Calculations on francium indium sulfide (FrInS₂) (C2/c) with PET-MAD-S 1.6+D3(BJ) (machine-learned potential) (remark: without LO-TO splitting) yield a highest-frequency Γ mode without LO–TO splitting of 347 1/cm.
Calculations on TaRh2Al (P4/mmm) (on the lattice of WRh2Al) with HSE (remark: without LO-TO splitting) yield a highest-frequency Γ mode without LO–TO splitting of 367 1/cm.
Calculations on MgTiGa₂ intermetallic (P4/mmm) with GGA-PBEsol yield an orientation-averaged ρλ product of 14.85 10⁻¹⁶ Ω m², a basal-plane ρλ of 15.36 10⁻¹⁶ Ω m², a ρλ figure of merit for c-axis transport of 13.94 10⁻¹⁶ Ω m², a ν (Hill average) of 0.212, a polycrystalline longitudinal sound velocity of 5.734 km s⁻¹ and a vt (polycrystal) of 3.468 km s⁻¹.
With DFT-LDA, we obtain for rubidium thallium indium chloride (RbTlIn₂Cl₄) (P2/m) ((010) plane strained biaxially by +1.2%) a volume per atom of 30.8 Å³/atom.
Calculations on MgSrNH (R3m) with PBEsol+D3(BJ) yield a formation energy of -0.63 eV atom⁻¹.
With sX-LDA, we obtain for manganese selenide (MnSe) (R-3m) a maximum spin magnetic moment on a single atom of 4.635 μ_B.
With r²SCAN, we obtain for ordered Ga₀.₂Al₀.₈N (I-4) a mh* (harmonic average over directions) of 0.643 mₑ.
With r²SCAN, we obtain for ordered Ta₀.₅Nb₀.₅Ti₀.₅Hf₁.₅Si₂ (Pm) a crystallographic density Dx of 9.647 g/cm³, a nearest-neighbor distance averaged over all atoms of 2.556 Å, an a-axis lattice constant of 6.773 Å, a length of lattice vector b of 3.633 Å, a unit-cell parameter c of 6.783 Å and a β (conventional cell) of 90.36 deg.
Calculations on CsLiGeF6 (P312) (+1.5% biaxial strain in the (0001) plane) with HSE yield a volume per atom of 17.5 Å³/atom.
With HISS, we obtain for titanium molybdenum nitride (Ti₅MoN₆) (P-3m1) a DOS within ~0.4 eV of EF of 0.356 states/eV per atom.
With r²SCAN, we obtain for yttrium scandium nitride (YSc₂N) (R-3m) a DOS within ~0.2 eV of EF of 1.145 states/eV per atom, an average vF of 1.943 10⁵ m/s, an intraband plasma frequency ωp (isotropic average) of 2.727 eV, a basal-plane Drude plasma energy ħω_p of 2.798 eV, a ħω_p,c of 2.579 eV and an orientation-averaged ρλ product of 15.24 10⁻¹⁶ Ω m².
Calculations on cesium cadmium thallium chloride (CsCdTlCl₆) (P312) with MACE-MPA-0 (machine-learned potential) (remark: without LO-TO splitting) yield a highest-frequency Γ mode without LO–TO splitting of 240 1/cm.